First-principles data

tetragonal In6GaBi (P4/mmm, tetragonal), substitutional Si on the In site (next to 4 Ga and 8 In), 1 of 24 replaced by DFT-PBEsol => avg. dopant–NN distance (12 neighbors) 3.202 angstrom, lattice volume change on a per-atom basis -1.343 %
tetragonal Ti2ZnSn (I4/mmm, tetragonal) by DFT-PBEsol => E_f -0.35 eV/atom
orthorhombic ordered Cu2Te0.5Se2.5 (Pmmn, orthorhombic), substitutional I on the Se site (next to 4 Cu), 1 of 20 replaced by DFT-r2SCAN => energy of substitution 0.17 eV
tetragonal LaPd4Se2 (P4_2/mnm, tetragonal), substitutional Cl on the Se site, 1 of 8 replaced by DFT-PBEsol => energy of substitution 0.91 eV